DFT results

PET-OMAD-S (machine-learned potential) run on Mg3ZnIn2 (P4/mmm), neutral Mg-on-In antisite, 24-atom cell, from the pure elements finished: energy of formation = 0.10 eV
PET-OMat-S (machine-learned potential) run on tetragonal La5Ag2Zn (I4/mcm), neutral La monovacancy (14-fold site), 32-atom cell, μi = μi(pure element) finished: energy of formation = 0.91 eV
LDA run on TaAu4 (C2/m), neutral H interstitial, 30-atom cell, Au-rich (remark: doubtful: it includes the strain energy of another functional's geometry) finished: energy of formation = 0.47 eV
GGA-PBEsol run on Ta2NbV3N6 (P-6), neutral Nb-on-Ta antisite (site 1 of 2), 36-atom cell, from the pure elements finished: energy of formation = 0.11 eV
OFR2 run on monoclinic Al2AsSb (Cm), neutral Al monovacancy (next to 1 Al, 2 As and 4 Sb), 32-atom cell, μi = μi(pure element) (remark: doubtful: it includes the strain energy of another functional's geometry) finished: energy of formation = 0.68 eV
GGA-PBEsol run on LiTaCoAl (F-43m), neutral Al-on-Ta antisite, 32-atom cell, from the pure elements finished: energy of formation = 0.68 eV
HSE06+D3(BJ) run on monoclinic Hf2Zr2TiS10 (Cm), neutral Hf-on-Zr antisite (site 2 of 2), 30-atom cell, μi = μi(pure element) (remark: doubtful: it includes the strain energy of another functional's geometry) finished: energy of formation = -0.08 eV
HSE run on Cd5HgSe3Te3 (P3m1), neutral Te vacancy (site 2 of 3), 36-atom cell, from the pure elements (remark: doubtful: two programs disagree under PBEsol) finished: energy of formation = 2.22 eV
PET-OMAD-S (machine-learned potential) run on tetragonal YPdAuAg (I-4m2), neutral Y-on-Ag antisite, 32-atom cell, μi = μi(pure element) finished: energy of formation = 0.51 eV
optB88-vdW run on tetragonal Sr2Rh2GeSi (P4mm), neutral Si self-interstitial, 24-atom cell, μi = μi(pure element) (remark: doubtful: it includes the strain energy of another functional's geometry) finished: energy of formation = -0.19 eV
r²SCAN+SOC run on tetragonal LaZnRhGe2 (I-4m2), neutral Rh monovacancy, 25-atom cell, μi = μi(pure element) (remark: doubtful: it includes the strain energy of another functional's geometry) finished: energy of formation = 1.23 eV
r²SCAN run on V12MnAl3 (Pmmm), neutral Al vacancy (site 2 of 2), 32-atom cell, from the pure elements finished: energy of formation = 3.99 eV
r²SCAN run on B5N3P2 (Imm2), neutral B-on-P antisite, 70-atom cell, from the pure elements finished: energy of formation = 0.61 eV
PET-MAD-S 1.6 (machine-learned potential) run on Pd2AuZn (P4/mmm), neutral Pd-on-Zn antisite, 32-atom cell, from the pure elements finished: energy of formation = 1.25 eV
SevenNet-l3i5+D3(BJ) (machine-learned potential) run on Sb2SeTe2 (P-1), neutral Te vacancy (site 1 of 3), 30-atom cell, from the pure elements finished: energy of formation = 1.08 eV
HSE run on orthorhombic Ta3MoSi2 (Fmm2), neutral interstitial H atom, 36-atom cell, μi = μi(pure element) (remark: doubtful: it includes the strain energy of another functional's geometry) finished: energy of formation = -0.29 eV